First-principles data

PbAl2S4 [P4/nbm, tetragonal]
functional: AM05
energy of formation: -0.92 eV per atom

Mo4GaGeC2 (11-20) [P-6m2, hexagonal], 4.6 Å film
functional: GGA-PBEsol
work function: 4.17 eV